DFT results

DFT (PBEsol) predicts that Ni4Pt5Fe4 in I4/m, No. 87 has a net magnetic moment of 1.21 μB/atom. DFT (PBEsol) predicts that the (100) face of Cu2USi2 in I4/mmm, No. 139 (7.8 Å thick film) (remark: doubtful) has a net magnetic moment of 0.51 μB/atom. hybrid DFT (HSE06) gives a (10-11) slab of Al2Ni2Co (thickness ≈ 9 Å, indices referred to the ordered cell, Si substituted for the outermost Al) a net magnetic moment of 0.49 μB/atom. mBEEF predicts that the (100) face of Mn2YbGe2 in I4/mmm, No. 139 (7.8 Å thick film) (remark: 4f moments left out) has a net magnetic moment of 1.22 μB/atom. DFT (LDA) gives Co5Mo in P-62m, No. 189 a net magnetic moment of 0.59 μB/atom. DFT (PBEsol) gives the (010) face of IrF4 in Fdd2, No. 43 (16.7 Å thick film) a net magnetic moment of 0.31 μB/atom. DFT (PBEsol) gives Sn3NiFe2 in Cmmm, No. 65 a net magnetic moment of 0.45 μB/atom. DFT (r2SCAN) predicts that the (100) face of CuPd6Fe2 in Fmmm, No. 69 (3.9 Å thick film) has a net magnetic moment of 0.97 μB/atom. BEEF-vdW predicts that the (100) face of Ni2Co4Ru in I4mm, No. 107 (3.8 Å thick film) has a net magnetic moment of 1.21 μB/atom. vdW-DF gives the (110) face of Ni8Ir2Fe in C2/m, No. 12 (6.8 Å thick film) a net magnetic moment of 0.76 μB/atom. DFT (r2SCAN) predicts that Mn2Al3Si2 in Cm has a net magnetic moment of 0.03 μB/atom. HSEsol predicts that the (100) surface of CrFeCo2 in I-4m2 (3.5 Å film) has a net magnetic moment of 2.76 μB/atom. r²SCAN+rVV10 predicts that the (010) face of FeMnB2 in Amm2, No. 38 (7.2 Å thick film) has a net magnetic moment of 1.19 μB/atom. DFT (PBEsol) predicts that a (11-20) slab of FeCuSb (thickness t ≈ 8 Å) has a net magnetic moment of 0.79 μB/atom. hybrid DFT (HSE06) gives the (111) face of L12 Mn3Sb (6.5 Å thick film) a net magnetic moment of 3.07 μB/atom. MVS predicts that a two-dimensional structure of CoMnSe2 in P-4m2, No. 115 (number of layers: 3) has a net magnetic moment of 1.60 μB/atom.